Simulation summary

Crystal & Symmetry & Case & Theory & Remark & Spin polarization around the Fermi energy [%] \\
\hline
VAu$_8$ & I4/mmm & (001) facet, 4.0 Å slab & DFT-PBEsol & not the ground state; doubtful & 42.86 \\